compound, space group, system, functional, density of states within about 0.2 eV of the Fermi energy [states/eV per atom]
V8Pd, I4/mmm, 3 GPa, DFT (LDA), 1.046